Computed values

Formula  Space group  Case  Theory  Result
AlGa2O6Sc  Cm  -  PBEsol  average of the 6 shortest interatomic distances from the Sc site 2.096 angstrom
CoFe5Mn  Cm  biaxially strained by +1.5% in the (100) plane  PBE  net magnetic moment μ 2.18 μB/atom
CCaCoO2  P4/mmm  -  PBE  atomic volume 11.1 Å^3/atom
cubic scandium nitride  -  with the lattice vectors of HfN  PET-MAD-S 1.6 (machine-learned potential)  Voigt–Reuss–Hill shear modulus 154.9 GPa; E_Hill 356.6 GPa; C11 354.7 GPa; C12 78.16 GPa; C44 167.1 GPa; Poisson's ratio νH in the Hill approximation 0.151